Within MS-PBEl, Pd5SnTeSe in Cmmm, orthorhombic (remark: doubtful: it includes the strain energy of another functional's geometry) is found to have a ΔE_mix vs. I4/mmm Pd5SnTe2 and I4/mmm Pd5SnSe2 of -1.290 meV/atom.
A neutral Hf vacancy in Hf2CSb in P63/mmc (32-atom cell, from the pure elements) was studied in SCAN (remark: doubtful: it includes the strain energy of another functional's geometry), where its defect formation energy equals 3.72 eV.
Within r2SCAN+rVV10, the (010) facet of ordered InAs0.2Sb0.8 in Imm2, orthorhombic (11.4 Å thick) is found to have a valence band maximum below the vacuum level of 4.81 eV.
The (11-20) facet of CsTlZn2Sb2 in P-3m1, trigonal (9.0 Å thick) was studied in HSE06, where its electron affinity χ equals 2.67 eV.
Within PBEsol, a film, in (001) orientation, of RuIr3Co (slab thickness of about 10 Å, indexed in the ordered cell, Ir atoms nearest the surface replaced with Cu) is found to have an electronic DOS in a window of about ±0.2 eV centered on the Fermi energy of 1.339 states/eV per atom, a spin polarization around the Fermi energy of 3.23 % and a maximum site-projected spin moment of 1.449 μB.
MgZnO2 in Pmma was studied in LDA (remark: doubtful: it includes the strain energy of another functional's geometry), where its E_form equals -2.37 eV/atom.
Mg_{In} in Hf2Pd3In in P-3m1, trigonal (substituted fraction x = 1/6) was studied in PBEsol, where its electronic DOS in a window of about ±0.4 eV centered on the Fermi energy equals 0.644 states/eV per atom.
Within rVV10, V_{Nb}× (next to 4 S and 2 Se) in NbMoS2Se2 in Imm2, orthorhombic (24 atoms per supercell, pure elements as reference) is found to have a defect formation energy of 4.56 eV.
The (001) facet of WRu2 in I41/amd, tetragonal (17.6 Å thick) was studied in r2SCAN, where its surface energy σ equals 3.43 J/m2.
The (11-20) facet of InGa4NAs4 in R3m, rhombohedral (7.8 Å thick) was studied in r2SCAN, where its surface energy σ equals 0.65 J/m2.
The (110) facet of ordered Hf0.2Ti0.8C in I4/mmm, tetragonal (8.7 Å thick) was studied in r2SCAN+rVV10, where its surface energy σ equals 2.02 J/m2.
Within HSE06, V_{Sr}× (next to 6 Au, 3 Ga and 3 Mg) in Sr3Mg2Au4Ga2 in P-3m1, trigonal (cell size N_atoms = 44) is found to have an electronic DOS in a window of about ±0.4 eV centered on the Fermi energy of 0.427 states/eV per atom.